DFT results

1. low-cristobalite SiO<sub>2</sub>(101) carrying 4.9 single silanol (≡Si–OH) sites per nm², etch step (*O)3Si(CH3) + HCl(g) → (*O)2SiCl(CH3) + *OH (HCl breaking the Si-O back bond), 1.63 nm² cell: HSE06-D3(BJ)//r2SCAN+rVV10 (remark: r2SCAN+rVV10 missed its lab check on barriers) E<sub>a</sub> (from the adsorbed state) 1.80 eV, saddle-point energy relative to the separated-reactant asymptote 1.33 eV, backward barrier 1.17 eV
2. amorphous InGaZnO4 of low density (5.24 g/cm³), Zn atom (bonded to 4 O at 1.92 to 2.18 Å), defect-free, quenched sample 4: HSE06 on r2SCAN geometries (remark: such values missed their lab check; a learned potential made the glass) ⁶⁷Zn quadrupole coupling C_Q (eQV_zz/h) 32.3 MHz